First-principles data

Crystal & Symmetry & Case & Functional & Remark & Defect formation energy [eV] \\
\hline
Ba$_{3}$AlNbO$_{7}$ & #107 & neutral Li in an interstitial position (Li$_\text{i}$), 24-atom cell, μ$_{i}$ = μ$_{i}$(pure element) & DFT-PBE & doubtful: it includes the strain energy of another functional's geometry & 1.19 \\
In$_{4}$GaP$_{3}$As$_{2}$ & #8 & neutral In vacancy (V$_\text{In}$) (next to 3 As and 1 P), 30-atom cell, μ$_{i}$ = μ$_{i}$(pure element) & PET-OMat-S (machine-learned potential) & - & 3.25 \\
BiSbTe3 & - & neutral Bi-on-Te antisite (next to 3 Bi and 3 Sb) in a sheet, 20-atom cell, from the pure elements & PBE+D3(BJ) & doubtful: it includes the strain energy of another functional's geometry & 1.37 \\
niobium(IV) carbide & #216 & neutral H in an interstitial position (H$_\text{i}$), 32-atom cell, C-rich growth conditions & DFT (LDA) & doubtful: it includes the strain energy of another functional's geometry & -0.48 \\
ordered Ga$_{0.8}$Al$_{0.2}$As & #82 & neutral As vacancy (V$_\text{As}$) (next to 4 Ga), 30-atom cell, μ$_{i}$ = μ$_{i}$(pure element) & PET-OMAD-S (machine-learned potential) & - & 3.02 \\
WIrO4 & Cmmm & neutral H interstitial, 24-atom cell, from the pure elements & DFT-PBE & doubtful: it includes the strain energy of another functional's geometry & 0.81 \\
AuAgTe4 & P2/c & neutral Ag-on-Au antisite, 24-atom cell, from the pure elements & DFT-PBE & - & 0.31 \\
palladium ditelluride & #205 & neutral Pd vacancy (V$_\text{Pd}$), 24-atom cell, Te-rich growth conditions & DFT-r2SCAN & doubtful: it includes the strain energy of another functional's geometry & 0.03 \\
Zr$_{5}$CN$_{4}$ & #166 & neutral Zr vacancy (V$_\text{Zr}$) (site 3 of 3), 30-atom cell, μ$_{i}$ = μ$_{i}$(pure element) & DFT-PBE & doubtful: it includes the strain energy of another functional's geometry & 5.18 \\
LuTiSi & #129 & neutral O in an interstitial position (O$_\text{i}$), 24-atom cell, μ$_{i}$ = μ$_{i}$(pure element) & MACE-MPA-0 (machine-learned potential) & - & -4.10 \\
ordered Ga$_{0.5}$Al$_{0.5}$P & #156 & neutral Al-on-P antisite (Al$_\text{P}$) (site 4 of 6), 36-atom cell, μ$_{i}$ = μ$_{i}$(pure element) & PET-OMat-S (machine-learned potential) & - & 3.71 \\
tetragonal zirconium oxide & - & neutral Zr vacancy (V$_\text{Zr}$), 48-atom cell, Zr-rich growth conditions & DFT-r2SCAN & - & 17.02 \\
ordered Ge$_{0.25}$Si$_{0.75}$O$_{2}$ & #10 & neutral Si vacancy (V$_\text{Si}$) (site 1 of 2), 48-atom cell, μ$_{i}$ = μ$_{i}$(pure element) & MACE-MPA-0 (machine-learned potential) & - & 13.24 \\
ZrNbC$_{2}$ & #166 & neutral C vacancy (V$_\text{C}$), 28-atom cell, μ$_{i}$ = μ$_{i}$(pure element) & PET-MAD-S 1.6 (machine-learned potential) & - & 0.84 \\
ferrous iodide & #164 & neutral I vacancy (V$_\text{I}$), 24-atom cell, I-rich growth conditions & rev-vdW-DF2 & - & 1.26 \\
InGa4P5 & Imm2 & neutral In-on-Ga antisite (site 2 of 2), 30-atom cell, from the pure elements & DFT (LDA) & doubtful: it includes the strain energy of another functional's geometry & 0.25 \\